Computed values

crystal & space group & theory & result \\
\hline
Ga$_{12}$Pt$_7$Y$_2$ & P$\bar{6}$ & r²SCAN & NN Pt–Ga separation 2.48 Å; NN Y–Pt separation 3.12 Å; NN Y–Ga separation 3.18 Å \\
Hf$_2$N$_2$O & P1 & r²SCAN shifted to the HSE06 gap & refractive index for 589 nm light polarised at an angle of 37° to the a-axis 2.57; refractive index for 589 nm light polarised at an angle of 53° to the a-axis 2.58; refractive index at 589 nm in a direction 27° from the b axis 2.61 \\
C$_{21}$H$_{21}$ClO$_3$Sn & R3 & r²SCAN+rVV10 shifted to the HSE06 gap & direct absorption onset at α = 1 μm⁻¹ 4.45 eV; computed offset of the absorption onset above the band gap 0.09 eV; direct absorption onset at α = 10 μm⁻¹ 4.67 eV; 589 nm absorption coefficient due to k-conserving transitions 0.00 per μm; ideal PCE at 0.5 μm absorber thickness (direct transitions only) 0.0 % \\
Ir$_6$MnMo & P4/mmm & r²SCAN & ε$_2$^inter(3 eV) 29; ε$_2$^inter(5 eV) 8.6 \\